Simulation summary

r2SCAN meta-GGA predicts that Li3Rh2NpSe6 (No. 12) has a nearest neighbours (Rh–Se) of 2.54 Å, a nearest neighbours (Li–Se) of 2.57 Å and a nearest neighbours (Np–Se) of 2.86 Å.
r2SCAN meta-GGA gives BaMn2C2 (I4/mmm) a nearest neighbours (Mn–C) of 2.00 Å and a nearest neighbours (Ba–C) of 3.31 Å.
r2SCAN meta-GGA predicts that La2TiRh4Si3 (No. 115) has a nearest neighbours (Rh–Si) of 2.42 Å, a nearest neighbours (Ti–Rh) of 2.52 Å and a nearest neighbours (La–Rh) of 3.17 Å.
r2SCAN meta-GGA predicts that Ag6AuIn2 (C2/m) has a nearest neighbours (Ag–Ag) of 2.90 Å, a nearest neighbours (Au–In) of 2.90 Å and a nearest neighbours (Ag–In) of 2.91 Å.
r²SCAN+U gives CsMnZrF7 (Cmcm) a nearest neighbours (Zr–F) of 2.04 Å, a nearest neighbours (Mn–F) of 2.13 Å and a nearest neighbours (Cs–F) of 2.97 Å.
r2SCAN meta-GGA predicts that Dy3Ni13B2 (No. 191) has a nearest neighbours (Ni–B) of 2.02 Å, a nearest neighbours (Ni–Ni) of 2.40 Å, a nearest neighbours (Dy–B) of 2.83 Å and a nearest neighbours (Dy–Ni) of 2.83 Å.
r2SCAN meta-GGA predicts that IrZn4 (C2/c) has a nearest neighbours (Zn–Zn) of 2.58 Å and a nearest neighbours (Ir–Zn) of 2.60 Å.
r2SCAN meta-GGA predicts that TlInF4 (No. 15) has a nearest neighbours (In–F) of 2.03 Å and a nearest neighbours (Tl–F) of 2.57 Å.
r2SCAN meta-GGA gives Ni6RhGe (No. 12) a nearest neighbours (Ni–Ge) of 2.48 Å, a nearest neighbours (Ni–Ni) of 2.48 Å and a nearest neighbours (Ni–Rh) of 2.52 Å.
r2SCAN meta-GGA gives Ta7Mo (No. 65) a nearest neighbours (Ta–Mo) of 2.79 Å and a nearest neighbours (Ta–Ta) of 2.85 Å.
r2SCAN meta-GGA gives Y5AsS4 (No. 71) a nearest neighbours (Y–S) of 2.77 Å and a nearest neighbours (Y–As) of 2.79 Å.
r2SCAN meta-GGA predicts that LiNpAsO (No. 129) has a nearest neighbours (Np–O) of 2.32 Å and a nearest neighbours (Li–As) of 2.58 Å.
r²SCAN+rVV10 predicts that C11H16NO5P (No. 4) has a nearest neighbours (H–O) of 0.98 Å, a nearest neighbours (H–N) of 1.03 Å, a nearest neighbours (C–H) of 1.08 Å, a nearest neighbours (C–O) of 1.22 Å, a nearest neighbours (C–C) of 1.39 Å and a nearest neighbours (P–O) of 1.51 Å.
r2SCAN meta-GGA predicts that Ag3PS3 (No. 161) has a nearest neighbours (P–S) of 2.15 Å and a nearest neighbours (Ag–S) of 2.44 Å.
r2SCAN meta-GGA predicts that Nb6RhZn (No. 139) has a nearest neighbours (Nb–Nb) of 2.78 Å, a nearest neighbours (Nb–Rh) of 2.81 Å and a nearest neighbours (Nb–Zn) of 2.81 Å.
r²SCAN+rVV10 gives NaCaI3 (No. 188) a nearest neighbours (Ca–I) of 3.13 Å and a nearest neighbours (Na–I) of 3.20 Å.
r2SCAN meta-GGA predicts that TlHg3F7 (No. 12) has a nearest neighbours (Hg–F) of 2.23 Å and a nearest neighbours (Tl–F) of 2.62 Å.
r2SCAN meta-GGA gives Ti2FePd9 (No. 123) a nearest neighbours (Ti–Pd) of 2.70 Å, a nearest neighbours (Pd–Pd) of 2.74 Å and a nearest neighbours (Fe–Pd) of 2.75 Å.
r2SCAN meta-GGA predicts that PtV3O9 (No. 15) has a nearest neighbours (V–O) of 1.68 Å and a nearest neighbours (Pt–O) of 1.99 Å.
r2SCAN meta-GGA predicts that ScZnGa4 (Immm) has a nearest neighbours (Ga–Ga) of 2.55 Å, a nearest neighbours (Zn–Ga) of 2.85 Å and a nearest neighbours (Sc–Zn) of 2.90 Å.
r2SCAN meta-GGA predicts that VPd6Au5 (Cmmm) has a nearest neighbours (Pd–Au) of 2.72 Å and a nearest neighbours (V–Pd) of 2.74 Å.
r2SCAN meta-GGA gives ScRh6SiP3 (No. 174) a nearest neighbours (Rh–P) of 2.25 Å, a nearest neighbours (Rh–Si) of 2.46 Å and a nearest neighbours (Sc–P) of 2.88 Å.
r2SCAN meta-GGA predicts that HfNiRhGa (F-43m) has a nearest neighbours (Hf–Ni) of 2.67 Å, a nearest neighbours (Hf–Rh) of 2.67 Å and a nearest neighbours (Ni–Ga) of 2.67 Å.
r²SCAN+rVV10 gives AgNb4P2S20 (C2/c) a nearest neighbours (P–S) of 2.00 Å, a nearest neighbours (S–S) of 2.03 Å, a nearest neighbours (Ag–S) of 2.39 Å and a nearest neighbours (Nb–S) of 2.47 Å.